First-principles data

Calculations on monoclinic Ga4InNi (P21/m) with r2SCAN yield an absorption cross section per unit volume of a small sphere in water from 400 to 700 nm of 8.5 μm²/μm³ and an absorption cross section per unit volume of a small sphere in water from 700 to 1350 nm of 2.0 μm²/μm³.

With r2SCAN, we obtain for MgTaZn2 (P4/mmm) an absorption cross section per unit volume of a small sphere in water from 400 to 700 nm of 10 μm²/μm³ and an absorption cross section per unit volume of a small sphere in water from 700 to 1350 nm of 5.5 μm²/μm³.

With r2SCAN, we obtain for CuAg4Au5 (P4/mmm) an absorption cross section per unit volume of a small sphere in water from 400 to 700 nm of 34 μm²/μm³ and an absorption cross section per unit volume of a small sphere in water from 700 to 1350 nm of 0.90 μm²/μm³.

With r2SCAN, we obtain for L12 Ga3Ho an absorption cross section per unit volume of a small sphere in water from 400 to 700 nm of 9.3 μm²/μm³ and an absorption cross section per unit volume of a small sphere in water from 700 to 1350 nm of 3.7 μm²/μm³.

With r2SCAN+rVV10, we obtain for tetragonal Bi2SrSb (P4/mmm) an absorption cross section per unit volume of a small sphere in water from 400 to 700 nm of 14 μm²/μm³ and an absorption cross section per unit volume of a small sphere in water from 700 to 1350 nm of 2.5 μm²/μm³.

With r2SCAN, we obtain for rhombohedral Sn2Ga (R-3m) an absorption cross section per unit volume of a small sphere in water from 400 to 700 nm of 3.8 μm²/μm³ and an absorption cross section per unit volume of a small sphere in water from 700 to 1350 nm of 2.3 μm²/μm³.

With r2SCAN, we obtain for tetragonal InNi5As (P4/mmm) an absorption cross section per unit volume of a small sphere in water from 400 to 700 nm of 20 μm²/μm³ and an absorption cross section per unit volume of a small sphere in water from 700 to 1350 nm of 3.7 μm²/μm³.

With r2SCAN, we obtain for trigonal MgLa3P2N6 (P-3m1) an absorption cross section per unit volume of a small sphere in water from 400 to 700 nm of 3.9 μm²/μm³ and an absorption cross section per unit volume of a small sphere in water from 700 to 1350 nm of 7.3 μm²/μm³.

Calculations on orthorhombic NiLa2N (Cmcm) with r2SCAN yield an absorption cross section per unit volume of a small sphere in water from 400 to 700 nm of 20 μm²/μm³ and an absorption cross section per unit volume of a small sphere in water from 700 to 1350 nm of 7.3 μm²/μm³.

Calculations on orthorhombic NbTa5 (Cmmm) with r2SCAN yield an absorption cross section per unit volume of a small sphere in water from 400 to 700 nm of 18 μm²/μm³ and an absorption cross section per unit volume of a small sphere in water from 700 to 1350 nm of 3.7 μm²/μm³.

With r2SCAN, we obtain for Li2Mg2RhPdZn2 (P-4m2) an absorption cross section per unit volume of a small sphere in water from 400 to 700 nm of 27 μm²/μm³ and an absorption cross section per unit volume of a small sphere in water from 700 to 1350 nm of 3.1 μm²/μm³.

With r2SCAN, we obtain for In3Ga4 (I4/mmm) an absorption cross section per unit volume of a small sphere in water from 400 to 700 nm of 2.5 μm²/μm³ and an absorption cross section per unit volume of a small sphere in water from 700 to 1350 nm of 0.75 μm²/μm³.